compound	symmetry	case	theory	remark	result
amorphous indium gallium zinc oxide with an atomic ratio of In:Ga:Zn = 1:1:2	-	In atom (bonded to 5 O; 3.67 Å from the defect) at interstitial H (charge -1; as H on metal; nearest metals Zn at 1.5 Å, In at 2.0 Å, In at 3.3 Å, Zn at 3.6 Å and In at 3.7 Å)	r²SCAN	such values missed their lab check, which had only other elements; a learned potential made the glass; usually not the lowest form at this charge; includes a lasting rearrangement of the glass	C_Q(¹¹⁵In) -127 MHz; EFG asymmetry parameter η 0.42
gaseous Al(SH)3	-	name: tris(sulfanyl)aluminium	ωB97X-D3(BJ)	-	net Hirshfeld charge on the Al atom 0.42 e; Hirshfeld charge on each SH ligand -0.14 e
ZnF2(110)	-	reaction Zn* + 2 F* + 2 SiCl4(g) → Zn vacancy + ZnCl2(g) + 2 SiFCl3(g) at a top Zn atom (originally bonded to 5 F), 1.65 nm² cell	rev-vdW-DF2//r²SCAN+rVV10	r2SCAN+rVV10 missed its lab check on which materials etch	energy of the overall reaction per atom removed 0.92 eV
TMA on Si(111) terminated by one H per top-layer Si atom	-	associative (non-dissociative) adsorption at 0.87 nm⁻²	r²SCAN+rVV10	-	E_def(surface) 0.01 eV; adsorbate distortion energy 0.04 eV; interaction energy of the strained adsorbate and surface in the distortion/interaction analysis -0.45 eV; nonlocal correlation contribution to the adsorption energy (dispersion) -0.24 eV
clean m-ZrO₂(1̄11)	-	surface O atom (bonded to 2 Zr, and to Hf of the adsorbate; 0.1 Å above the adsorbate-free surface's top heavy atom) beside intact adsorbed Hf(NEtMe)4, at a coverage of 0.75/nm²	r²SCAN on r²SCAN+rVV10 geometries	-	ground-state partial charge on O from Bader analysis -1.31 e; Q_Bader of O (final state, incl. core-hole charge) -0.81 e
D022 Al3Hf(112) under a thin melt-quenched TiN layer	-	areal atomic density of layer 45 nm⁻², 2 samples averaged, 116 Å² periodic surface cell	PBEsol + Boltzmann transport	the same calculation in r2SCAN missed its lab check on pure metals; a learned potential made the layer; so thin a layer can crystallize, which makes the result depend on the cell	complement of the specularity parameter, 1 - p (0 for specular scattering) 0.887; dρ/d(1/t) per surface in the thick-film limit, averaged over transport directions 23.45 μΩ cm nm; one surface's contribution to (ρ − ρ0)d in a thick film with current along [111̄] 28.22 μΩ cm nm; one surface's contribution to (ρ − ρ0)d in a thick film with current along [11̄0] 18.66 μΩ cm nm
amorphous WO₃ with an OH density of 4.1 nm⁻², as a model of native W oxide	-	reaction Hf(MeCp)2Me(OMe) → Hf(MeCp)2(OMe)* + Me* (Hf(MeCp)2Me(OMe) = methoxo(methyl)bis(methylcyclopentadienyl)hafnium), 1.46 nm² periodic slab model	rev-vdW-DF2//r²SCAN+rVV10	not checked against measurements; one patch of a glass that a learned potential made	energy change of reaction from isolated reactants to adsorbed products -1.72 eV
Sr-substituted polar orthorhombic ZrO₂ with Sr on 3.12% of cation sites and 1.56% of the O sites vacant to compensate it	-	film constrained in plane to the (111) net of the polar phase, biaxially strained by 0%, own lowest-energy orientation, alloy modeled by one Zr₃₁SrO₆₃ SQS	HSE06 on r²SCAN+rVV10 geometries	not checked against measurements	shift of the highest occupied level from its position in the polar Pca2_1 film, using anion alignment 0.00 eV; conduction-band offset relative to the polar Pca21 film (anion-aligned) 0.00 eV
single Ga atom on freestanding 1H-WSe₂ monolayer with an Se divacancy formed by removing the top and bottom Se atoms of one column	-	-	HSE06+rVV10 on r²SCAN+rVV10 geometries	the same calculation in r2SCAN+rVV10 missed its lab check	adsorption energy at the most stable site, relative to the isolated atom (positive = bound) 2.38 eV; penetration transition-state energy vs. free atom -0.18 eV; ΔE_min (ref. adatom on pristine sheet) -1.47 eV; energy of the penetration transition state referenced to the adatom on the pristine sheet 0.72 eV
reaction Co(acac)2* → Co(CH3C(O)CHC(CH2)O)(acac)* + H* on Si-terminated CoSi2(111)	-	acac: acetylacetonate	harmonic transition-state theory on rev-vdW-DF2	this method missed its lab check on barriers	log10 of the forward rate coefficient in s⁻¹ at 200 °C 10.3; log10 of the forward rate coefficient in s⁻¹ at 300 °C 11.0; log10 of the forward rate coefficient in s⁻¹ at 400 °C 11.5; 300 °C reverse rate constant per site at unit coverages, log10(k/s⁻¹) 4.9; log10 of the fraction of gas-phase collisions with the surface that lead to reaction at 300 °C 0.0
4H-silicon carbide	No. 186	H interstitial defect paired with interstitial C (Hᵢ–Cᵢ), 4H polytype, charge -1, C1 symmetry, atom: the defect's H, with 1 C as neighbours	r²SCAN	further local modes may be missing	on-site force constant along the stiffest axis (all other atoms fixed) 30.8 eV/Å²; intermediate principal value of the onsite force-constant tensor Φii (all other atoms clamped) 7.40 eV/Å²; smallest eigenvalue of the on-site force-constant matrix with all other atoms held fixed 4.23 eV/Å²; ΔZPE (H − D, harmonic approximation) 95 meV
gaseous MgCl(OMe)⁺	-	doublet, cation of: chloro(methoxo)magnesium	ωB97X-D3(BJ)	-	net Hirshfeld charge on the Mg atom 0.93 e; net Hirshfeld charge on the Cl atom -0.27 e; total Hirshfeld charge of the OCH₃ ligand 0.35 e; Hirshfeld spin population on the Mg atom 0.02; Hirshfeld spin population on the Cl atom 0.00; methoxido ligand spin population from Hirshfeld analysis 0.98
M-phase (P21/c) Hf₀.₅Zr₀.₅O₂ (1̄01) film with 8 layers of metal ions and vacuum on both sides	-	Hf planes alternating with Zr planes, HF coverage: 3 per 35 Å² cell on each face	LDA on r²SCAN+rVV10 geometries	not checked against measurements	specific surface energy (mean of both faces, relative to the crystal and free HF at 0 K) -1.18 J/m²; formation energy relative to monoclinic P21/c bulk and gas-phase HF at 0 K -323.3 meV per cation; mean HF uptake energy per molecule, relative to the adsorbate-free film (negative if downhill) -2.012 eV
amorphous indium gallium zinc oxide with an atomic ratio of In:Ga:Zn = 1:4:1	-	O atom (bonded to 3 Ga; 4.00 Å from the defect) at interstitial H (charge +1; as a hydroxyl; nearest metals In at 2.5 Å, In at 2.7 Å, Ga at 3.0 Å, In at 3.2 Å and In at 3.3 Å)	r²SCAN	such values missed their lab check; a learned potential made the glass	¹⁷O quadrupole coupling C_Q (eQV_zz/h) 5.55 MHz; EFG asymmetry parameter η 0.50
parallel-stacked bilayer H-MoTe₂ sliding from AbA BcB to AbA CaC	-	under +4% biaxial strain, stacking listed bottom to top, anions in uppercase	LDA	not checked against measurements	a (constrained to the lattice constant of an identically strained monolayer) 3.603 Å; change in the electrostatic potential rise from the vacuum below to the vacuum above 188.5 mV; switchable vertical polarization in 2D (half the absolute difference in areal dipole density between the two states) 0.835 pC/m; energy barrier for interlayer sliding 33.90 meV per unit cell; interlayer sliding barrier per unit area 3.015 meV/Å²; maximum shear stress along the interlayer sliding path 743 MPa
solid In(Me)3	-	crystalline molecular solid, P42/n symmetry, primitive-cell Z = 8	r²SCAN-D4//rev-vdW-DF2	the same calculation in rev-vdW-DF2 missed its lab check on differences between like compounds; the crystal has an imaginary mode	static-lattice sublimation energy 73.8 kJ mol⁻¹; ΔH_subl at T = 298 K 65.8 kJ mol⁻¹; ΔE_disp (D4 part of the static sublimation energy) 27.3 kJ mol⁻¹
Ca adatom on a CrB-type CaSi(001) surface terminated by both Ca and Si atoms	-	bulk-terminated surface	PBEsol + transition-state theory with r²SCAN vibrations	the same calculation in r2SCAN missed its lab check on pure metals' adatoms; this ideal face wouldn't be stable in equilibrium	log10 D of the defect itself, not weighted by its concentration, in cm²/s at 300 °C across [100] -9.5; log10 of the surface mass-transport diffusivity δD (cm³/s) at 100 °C across [100], stoichiometric crystal -28.7; log10 of the surface mass-transport diffusivity δD (cm³/s) at 300 °C across [100], stoichiometric crystal -22.2; log10 of the surface mass-transport diffusivity δD (cm³/s) at 400 °C across [100], stoichiometric crystal -20.4
amorphous indium gallium zinc oxide with an atomic ratio of In:Ga:Zn = 1:3:6	-	Zn atom (bonded to 4 O; 3.61 Å from the defect) at an O vacancy holding one H (charge -1; as H on metal; the missing O was bonded to 1 In and 2 Zn; nearest metals Zn at 1.8 Å, In at 2.1 Å, Zn at 2.8 Å, Zn at 2.8 Å and Zn at 3.0 Å)	r²SCAN	not checked against measurements; a learned potential made the glass; it may ionize in a larger cell; metals trap two of the electrons, and in HSE06 such forms are almost never as stable as charge +1; without the cell's charged background, about 0.2 eV higher per unit of positive charge; with the core hole its sign may differ	Zn 1s XPS binding energy shift (initial-state approximation) referenced to the mean of all Zn sites in the defect-free film -0.11 eV; Zn 1s binding energy shift without final-state effects, relative to the same atom in the absence of the defect 0.01 eV
amorphous indium-zinc oxide (1:2 In:Zn)	-	O atom (bonded to 3 In and 1 Zn; 3.07 Å from the defect) at interstitial H (charge -1; as H on metal; nearest metals In at 1.9 Å, In at 1.9 Å, In at 3.1 Å, Zn at 3.1 Å and Zn at 3.2 Å)	HSE06 on r²SCAN geometries	such values missed their lab check; a learned potential made the glass; usually not the lowest form at this charge	¹⁷O quadrupole coupling C_Q (eQV_zz/h) 1.74 MHz
pristine Cu(111)	-	reaction Hf(NEtMe)4 → Hf(NEtMe)3* + NEtMe* (Hf(NEtMe)4 = tetrakis(ethylmethylamido)hafnium) at a full inhibitor layer of ethanol (bound by EtOH → C2H5O* + ½ H2; 4.7 per nm²), 1.48 nm² periodic slab model	r²SCAN+rVV10	not checked against measurements; from a constrained structure, not a true saddle; the inhibitors move aside, over an unknown barrier	ETS relative to the separated reactants 0.44 eV; reaction barrier from the adsorbed state 1.17 eV; shift of the transition-state energy by the inhibitor, inhibited less uninhibited surface, each at its best site 1.95 eV
clean (001) surface of silicon with 2×1 periodicity	-	reaction Si3H8(g) → SiH(SiH3)2* + H* (dissociative adsorption) at the two atoms of one dimer (bare Ge and bare Ge), 2.36 nm² simulation cell	r²SCAN+rVV10	-	length of the newly formed Si-Ge bond in the product 2.39 Å; length of the newly formed H-Ge bond in the product 1.54 Å
CaCu5-type YCu₅	No. 191	structure optimized with r2SCAN	LAK + Boltzmann transport with a constant relaxation time	the same calculation in r2SCAN missed its lab check on Hall coefficients for a constant mean free path; so anisotropic that a polycrystal's value can lie far from the mean	ordinary Hall effect (OHE) coefficient in a weak a-axis magnetic field at 295 K (negative for electrons) -0.937 ×10⁻¹⁰ m³/C; low-field ordinary Hall coefficient RH at 295 K for B ∥ c -4.39 ×10⁻¹⁰ m³/C; orientationally averaged weak-field ordinary Hall coefficient at 295 K -2.09 ×10⁻¹⁰ m³/C
gas-phase reaction GeCl3(OiPr) → GeCl3 + OiPr	-	-	a collision-limit estimate on ωB97M(2)//PBE0-D3(BJ)	not checked against measurements	log10 k∞ (s⁻¹), upper bound, 200 °C -21.9; log10 k∞ (s⁻¹), upper bound, 300 °C -14.6; log10 k∞ (s⁻¹), upper bound, 400 °C -9.5
Cl-atom loss on electron ionization of gaseous NCl₂ (products: NCl⁺ + Cl + 2 e⁻)	-	-	CCSD(T)//ωB97X-D3(BJ)	not checked against measurements	thermochemical reaction threshold ΔE(0 K) 12.65 eV
nitrogen substituting for oxygen in amorphous Ga₂O₃	-	Ga–O bond distances of 1.83, 1.93 and 1.95 Å at this oxygen site before the defect is introduced	HSE06	a learned potential made the glass; not checked against measurements, and a related check on crystals missed; the RPA puts such levels lower in energy; one site in one model	Ec − ε(+/−) 1.62 eV
Al(C₂H₅)Cl₂ adsorbed on the Al-terminated Al₃Ti(110) surface	-	-	rev-vdW-DF2	this method missed its lab check on binding energies	harmonic ΔG_ads at 200 °C, 10 Pa -0.48 eV; harmonic ΔG_ads at 300 °C, 10 Pa -0.21 eV; harmonic ΔG_ads at 400 °C, 10 Pa 0.06 eV
hydrogenated a-SiC containing 42 atom % H (Si₄₀C₄₄H₆₀ supercell)	-	reaction Si-CH3 + NH3 → Si-NH2 + CH4 of one molecule with one Si-CH3 bond, average of 3 typical bonds	r²SCAN+rVV10	barely checked against measurements; the glass is a bond-switching model; probably about 0.2 eV too low, to judge by coupled cluster on molecules	relative TS energy ΔETS (w.r.t. the gas-phase reactant and guest-free glass) 2.59 eV; activation energy Ea from the lowest-energy pre-reaction state at the bond 2.58 eV
SiO₂ glass of ordinary density modelled by the bond-switching method	-	reaction Si-O + H2O → Si-OH + H-O of one molecule with one Si-O bond, local geometry of one site selected for a low transition state: Si–O 1.63 Å, Si–O–Si 130°, 4 O nearest neighbours at the attacked Si, 2 Si at the leaving O	r²SCAN on r²SCAN+rVV10 geometries	the same calculation in r2SCAN+rVV10 missed its lab check on reaction energies; the glass is a bond-switching model	energy of reaction from the separated gas molecule and glass, negative when energetically favored -0.28 eV
polar orthorhombic HfO₂ (space group Pca2_1) with 3.12% of the cations replaced by Si and 3.12% by Sn	-	mechanically free, single Hf₃₀SiSnO₆₄ SQS, monodomain, long axis as 1, polarization as 3, sign of P taken from the fluorite reference	LDA	not checked against measurements	piezoelectric stress constant e33 -1.69 C/m2; piezoelectric stress constant e31 -1.95 C/m2; piezoelectric stress constant e32 -1.60 C/m2; piezoelectric stress constant e15 -0.34 C/m2; piezoelectric stress constant e24 0.74 C/m2
surface reaction *HBr → *Br + *H on the Mo(110) surface already carrying 6.2 bromine atoms per nm²	-	periodic surface cell of 1.12 square nanometres	harmonic transition-state theory on optB88-vdW//rev-vdW-DF2	the same calculation in rev-vdW-DF2 missed its lab check on clean surfaces' barriers; the saddle is mainly another motion than the bond's breaking	log10 of the forward rate coefficient in s⁻¹ at 200 °C 12.9; log10 of the forward rate coefficient in s⁻¹ at 300 °C 13.0; log10 of the forward rate coefficient in s⁻¹ at 400 °C 13.1; 300 °C reverse rate constant per site at unit coverages, log10(k/s⁻¹) -5.1
aqueous-phase peracetic acid oxidation of the Ge-Sn bond in a GeF₃-SnH₃ cluster representing GeSn	-	stepwise oxidation mechanism, 3 additional explicit waters, etchant concentration 1 mol/L	PBE0-D3(BJ)/SMD//B3LYP-D4	this method missed its lab check; the change with temperature is unreliable	lg(k/s⁻¹) per bond from Eyring theory at 80 °C and c(etchant) = 1 mol/L -0.6
m-phase HfO₂(010) film between TiN(001) contacts with 3.7 added oxygen atoms per square nanometer	-	Hf atom (bonded to 1 N at 1.99 Å and 5 O at 2.04 to 2.36 Å; bonded to the added N; 3.0 Å into the monoclinic HfO2(010) from the electrode's outer plane) at interstitial N (1.7 Å into the monoclinic HfO2(010) from the electrode's outer plane) in a stack	PBEsol ΔSCF on r²SCAN geometries	atoms' shifts narrowly missed their lab check; one small model of the interface; includes a wider rearrangement of the stack; the oxide's binding energies are probably too high	ΔBE (Hf 4f, Fermi-referenced solid minus vacuum-referenced HfF₄ gas) -9.23 eV